Computed values

Crystal; Case; Method; Remark; Result
bare Pnma-NiSi(010) (shortest cell edge along b); "C atom (bonded to 3 F and C; one of 2 alike) of intact adsorbed hexafluoroacetylacetone (enol), coverage = 0.89/nm2"; r2SCAN+rVV10; "the thin slab distorts; the surface is metastable, as it has a lower form"; "smallest bond length d(C–F) 1.34 angstrom; max. C-F bond distance 1.35 angstrom; C-C bond distance 1.51 angstrom; height above the topmost non-hydrogen atom of the adsorbate-free surface 3.0 angstrom"
hydroxyl-terminated α-Al₂O₃(0001) at a bridging OH coverage of 15.3 nm⁻²; C atom (bonded to 3 F and C) of intact adsorbed CF3COOH, coverage = 0.73/nm2; r2SCAN+rVV10; partly dissociated, with a bond stretched by over 18%; "smallest bond length d(C–F) 1.33 angstrom; max. C-F bond distance 1.35 angstrom; C-C bond distance 1.55 angstrom; height above the topmost non-hydrogen atom of the adsorbate-free surface 4.4 angstrom"
bare (1̄11) surface of monoclinic HfO₂; C atom (bonded to 4 F) of intact adsorbed CF4, coverage = 0.76/nm2; r2SCAN+rVV10; -; "smallest bond length d(C–F) 1.31 angstrom; max. C-F bond distance 1.35 angstrom; height above the topmost non-hydrogen atom of the adsorbate-free surface 2.1 angstrom"
a-SiO₂ (4.1 OH/nm²); "C atom (in CF2; bonded to 2 F, and to O and Si of the surface) of reacted CF2 (inserted into a surface Si-O bond), coverage = 0.69/nm2"; r2SCAN+rVV10; "one small patch, and a learned potential made the glass; the surface is metastable, as it has a lower form; other products may be lower"; "smallest bond length d(C–F) 1.36 angstrom; max. C-F bond distance 1.37 angstrom; carbon–oxygen bond distance to the surface 1.38 angstrom; carbon–silicon bond distance to the surface 1.94 angstrom; height above the topmost non-hydrogen atom of the adsorbate-free surface -0.1 angstrom"